| Formula | System | Theory | Remark | Result |
|---|---|---|---|---|
| Pca2_1 Hf0.5Zr0.5O2:(La,Y) with 6.25% La and 6.25% Y on the cation sublattice and 3.12% charge-compensating V_O on the O sublattice | stress-free, Hf14Zr14La2Y2O62 SQS supercell, one configuration | r2SCAN+rVV10 | - | average Born effective charge of La 4.26 e; average Born effective charge of Hf 5.17 e; average Born effective charge of Zr 5.28 e; average Born effective charge of Y 3.94 e; average Born effective charge of O -2.62 e |
| (La,Si):HfO2, tetragonal P42/nmc, 12.5% La plus 6.25% Si cation-site substitution with compensating vacancies on 3.12% of O sites | stress-free, Hf26La4Si2O62 SQS supercell, one configuration | r2SCAN+rVV10 | the tetragonal cell is distorted, and is tetragonal only on average | average Born effective charge of La 4.22 e; average Born effective charge of Hf 5.16 e; average Born effective charge of Si 3.60 e; average Born effective charge of O -2.55 e |